Q: What does r2SCAN+rVV10 give for zinc blende GaN with Be on 16.7% of the cation sites and Hf on 16.7% of the cation sites (stress-free, one quasi-random Ga32Be8Hf8N48 cell)?
A: The effective coordination number of N is 3.9 and the average bond distance of N to its bonded neighbors is 1.938 Å.

Task: estimate the r2SCAN+rVV10 result for (Mg, Zr) co-doped layered hexagonal GaN with 16.7% Mg and 16.7% Zr on the cation sites, layers held flat (epitaxially strained to the (0001) plane of the wurtzite phase at 0% biaxial strain, single Ga32Mg8Zr8N48 SQS).
Answer: effective coordination number of N 3.3 and average bond distance of N to its bonded neighbors 1.914 Å

Q: What does r2SCAN+rVV10 give for Be/Si co-doped zinc-blende GaN (16.7% Be and 16.7% Si, as fractions of cation sites) (fully relaxed, single Ga32Be8Si8N48 SQS)?
A: The effective coordination number of N is 3.8 and the average bond distance of N to its bonded neighbors is 1.866 Å.

Q: What does r2SCAN+rVV10 give for Sr/Hf co-doped zinc-blende AlN (12.5% Sr and 12.5% Hf, as fractions of cation sites) (fully relaxed, single Al36Sr6Hf6N48 SQS)?
A: The effective coordination number of N is 3.5 and the average bond distance of N to its bonded neighbors is 1.933 Å.

Task: estimate the r2SCAN+rVV10 result for Ga/La co-doped zinc-blende AlN (16.7% Ga and 16.7% La, as fractions of cation sites) (fully relaxed, single Al32Ga8La8N48 SQS).
Answer: effective coordination number of N 3.4 and average bond distance of N to its bonded neighbors 1.930 Å